| formula | space group | system | method | remark | result |
|---|---|---|---|---|---|
| La6P2SbAs3 | Cm | - | DFT-r2SCAN | - | average La-site bond length (6 nearest neighbors) 3.110 Å |
| Sr2AuSb | Fm-3m | - | DFT-r2SCAN | - | E_form -1.07 eV/atom |
| tin monotelluride (SnTe) | P6_3/mmc | - | SCAN | doubtful: it includes the strain energy of another functional's geometry | E − E(I4/mmm) 8.27 meV per atom |
| SnReS2Se2 | P-3m1 | - | DFT (LDA) | - | magnetic moment 0.13 μ_B/atom |
| Si5Ge6C | P3m1 | +1.5% uniaxial strain along [0001], other dimensions held | DFT-r2SCAN | - | mean distance to the closest neighbouring atom 2.307 Å; shortest center-to-vertex distance in the C coordination polyhedron 2.018 Å; longest C bond length in the first coordination shell 2.018 Å |
| Cd2CrAl3O8 | R-3m | - | PBEsol+DMFT | - | largest local d moment surviving at long times in the paramagnet 2.972 μB; maximum equal-time d-shell moment 3.102 μB |
| KNaMnCl6 | C2 | spins parallel | DFT-HSE06 | - | calculated Eg 2.53 eV |
| Ge4SSe3 | Cmmm | - | SOGGA | - | E_form -0.25 eV/atom |